Computed values

r2SCAN run on La4SnSi3 [Cm] finished: bulk modulus = 64 GPa
r2SCAN run on Nb3MoMn2 [P4/mmm] finished: bulk modulus = 139 GPa